According to r2SCAN+rVV10, a surface Rh atom (bonded to 9 Rh, and to Cl of the adsorbate; 0.1 Å above the adsorbate-free surface's top heavy atom; one of 2 alike) beside intact adsorbed GaCl3 on uncovered (111) face of rhodium (coverage 1.01 per nm²) (remark: at best metastable, as a reacted form is lower) has a shortest Rh–Rh bond length of 2.66 Å, a Rh-Rh bond length (max) of 2.75 Å and a surface–adsorbate Rh–Cl bond length of 2.40 Å.